DFT results

| crystal | system | functional | remark | result |
|---|---|---|---|---|
| gas-phase reaction RhF5 → RhF4 + F | - | ωB97M-V//PBE0-D3(BJ) | not checked against measurements | reaction enthalpy at 298 K 137.2 kJ/mol |
| gas-phase reaction Zr(N(CH3)2)4 + SiH3OH → Zr(N(CH3)2)3(OSiH3) + HN(CH3)2 | second reactant: a molecular model of a lone silanol, in its smallest model; surface modeled: silica | PBE0-D3(BJ)//ωB97X-D3(BJ) | not checked against measurements | reaction enthalpy at 298 K -92.9 kJ/mol |
| gas-phase reaction Ir(hfac)(CO)2 + NH3 → Ir(NH2)(CO)2 + Hhfac | hfac: hexafluoroacetylacetonato | ωB97M(2)//PBE0-D3(BJ) | not checked against measurements | reaction enthalpy at 298 K 147.5 kJ/mol |
| gas-phase ligand exchange Cu(iPr-amd) + AlH(CH3)2 → CuH + Al(iPr-amd)(CH3)2 | iPr-amd: N,N'-diisopropylacetamidinate | ωB97M-V//ωB97X-D3(BJ) | not checked against measurements | reaction enthalpy at 298 K -149.5 kJ/mol; Gibbs energy of reaction at 100 °C and 1 bar -134.1 kJ/mol; Gibbs energy of reaction at 200 °C and 1 bar -130.1 kJ/mol; Gibbs energy of reaction at 300 °C and 1 bar -126.1 kJ/mol; Gibbs energy of reaction at 400 °C and 1 bar -122.2 kJ/mol |